{"compound": "KNa2VSe4", "system": "(100) film, about 11 Å thick (on the ordered crystal's own axes), with S for the outermost Se", "method": "DFT (r2SCAN)", "E_vac − E_VBM [eV]": 5.79}
{"compound": "Cs2PdHgCl6", "space_group": "#139", "system": "(100)-oriented surface, film thickness 3.7 Å", "method": "DFT (r2SCAN)", "E_vac − E_VBM [eV]": 5.91}
{"compound": "Hg3STe2", "space_group": "Cmc21", "system": "(100) surface, 6.7 Å film", "method": "HSE03", "E_vac − E_VBM [eV]": 5.77}
{"compound": "AcSCl", "space_group": "#216", "system": "(110)-oriented surface, film thickness 22.1 Å", "method": "hybrid DFT (HSE06)", "E_vac − E_VBM [eV]": 5.62}
{"compound": "Sc2Te3", "space_group": "#167", "system": "(0001)-oriented surface, film thickness 6.6 Å", "method": "HISS+SOC", "E_vac − E_VBM [eV]": 5.39}
{"compound": "RbLiHgF6", "space_group": "#149", "system": "(11-20)-oriented surface, film thickness 5.4 Å", "method": "HSE12s+SOC", "E_vac − E_VBM [eV]": 8.97}
{"compound": "K4ZnSb2", "space_group": "#166", "system": "(11-20)-oriented surface, film thickness 8.9 Å", "method": "DFT-PBEsol", "E_vac − E_VBM [eV]": 3.07}
{"compound": "Hf3S2Se2Te2", "space_group": "#5", "system": "two-dimensional (2D) nanosheet, thickness of 2 layers", "method": "DFT (LDA)", "E_vac − E_VBM [eV]": 5.48}
{"compound": "Sr3AsSb", "space_group": "#59", "system": "(100)-oriented surface, film thickness 9.5 Å", "method": "hybrid DFT (HSE06)", "E_vac − E_VBM [eV]": 3.31}
{"compound": "TaVO5", "space_group": "P4/n", "system": "(100) surface, 10.2 Å film", "method": "DFT (r2SCAN)", "remark": "doubtful: the cell's symmetry or starting geometry may have kept it from a lower structure", "E_vac − E_VBM [eV]": 7.48}
{"compound": "Fr2ScInCl6", "space_group": "#225", "system": "(110)-oriented surface, film thickness 15.4 Å", "method": "MS0", "E_vac − E_VBM [eV]": 6.16}
{"compound": "Ac2SiBr2", "space_group": "#164", "system": "two-dimensional (2D) nanosheet, 1L nanosheet", "method": "N12", "E_vac − E_VBM [eV]": 4.51}